First-principles data

step (CH3)2NNH2* → CH3N(CH2)NH2* + H* on DMPD-precovered Ru(0001) (1.3 DMPD/nm²), 1.59 nm² cell, dmpd: 2,4-dimethylpentadienyl; RPBE//rev-vdW-DF2 (remark: the clean surface's cell may differ in width); transition-state energy relative to that on the clean surface, both referenced to the gas phase: 0.48 eV